DFT results

formula  case  method  remark  result
amorphous Ho0.7Si0.3O1.65 on GaN  -  DFT (r2SCAN)  a learned potential made the glass  gate dielectric density 6.822 g/cc; insulator's high-frequency relative permittivity ε∞ 3.325
V(110) on Ta2O5(110)  -  r2SCAN+rVV10  this method failed a lab check: a work of adhesion's change between two substrates  interfacial work of separation 2.58 J m⁻²; work of adhesion (capped at twice the metal surface energy) 2.58 J m⁻²; wetting angle θ 97 °
Rh(001) on corundum-type Al2O3(11−20)  -  r2SCAN+rVV10 with HSE06 band edges  -  φBn 3.64 eV
BaTiO3/KTaO3 interface (substrate: BaTiO3(001))  -  a dielectric-dependent hybrid + spin-orbit coupling  this method failed a lab check: barrier for electrons  conduction band offset (KTaO3 relative to BaTiO3) 0.168 eV
orthorhombic HfGeTe4(010) covered by cubic Co2MnGe(110)  -  r2SCAN+rVV10 with HSE06 band edges  this method failed a lab check: a barrier's change between two metals on one substrate  φBn 0.78 eV; φBp -0.12 eV
AlN/AlxGa1−xN (x = 0.125) interface (substrate: Al0.0625Ga0.9375N(0001))  -  HSE06 + spin-orbit coupling  this method failed a lab check: barrier for holes  valence band offset (AlN relative to Al0.125Ga0.875N) -0.419 eV
Zr in place of Mo at the interface of Mo(110) on 4H-SiC(0001)  1.22×10¹⁴ per cm²  DFT (r2SCAN)  an idealized interface; this method failed its lab check on Si and Ge  n-type SBH modulation by the interfacial dopant, relative to the undoped contact 0.07 eV
orthorhombic Ca3SiO(110) covered by hexagonal La(0001)  -  r2SCAN+rVV10  -  shortest distance across the interface 2.69 angstrom; interface dipole potential step ΔV 0.91 eV